| compound | symmetry | system | functional | remark | minimum first-shell coordination distance d_min of Bi [Å] | d_max from Bi to its first coordination shell [Å] |
|---|---|---|---|---|---|---|
| SrBi2O4 | C2/m | - | r2SCAN+D3(BJ) | - | 2.009 | 2.277 |
| rhombohedral AlRuBiLaO6 | R3 | under 12 GPa | r2SCAN | doubtful: two programs disagree under PBEsol | 2.367 | 2.374 |
| alpha-bismuth trioxide | - | - | r2SCAN | - | 2.125 | 2.815 |
| monoclinic BiAlGaSb | Cc | - | r2SCAN | - | 2.739 | 2.751 |
| ScBiO3 | Cc | - | PBEsol | - | 2.189 | 2.466 |